First-principles data

Crystal; Symmetry; Functional; E_f [eV atom⁻¹]
lanthanum molybdenum oxide LaMoO4; Cmcm; r²SCAN+U; -2.82
TaMo6 intermetallic; C2/m; r2SCAN; -0.08